NbP [I4₁md, No. 109], unsupported (112) film with a thickness of 0.66 nm, made, 6 atomic planes, different top and bottom terminations (top: Nb), ordered array of 3.4 Cl adatoms per nm² on the upper surface
functional: DFT (r2SCAN)
remark: magnetic here, unlike the bulk, perhaps spuriously
height of Cl above the film's highest atom: 1.91 Å
shortest distance from adsorbed Cl to Nb: 2.55 Å